With optB88-vdW//rev-vdW-DF2, we obtain for Al(C2H5)(acac)* → Al(C2H5)* + acac* on Al3Sc(111) (Al/Sc termination) (acac: acetylacetonate) (remark: the same calculation in rev-vdW-DF2 missed its lab check; the saddle has no imaginary mode on a rigid slab) an Ea from the adsorbed reactant of 0.52 eV.